DFT results

Calculations on cubic BaF2(111)/trigonal CaI2(0001) with r²SCAN+rVV10 yield a separation work of 0.259 J/m², a shortest interfacial contact distance of 3.64 Å and an interface dipole Δ of -0.00927 eV.
Calculations on P63/mmc NbSe2(0001) on P63/mmc BN(0001) with r²SCAN+rVV10 (remark: this method failed a lab check: work of separation) yield a separation work of 0.344 J/m².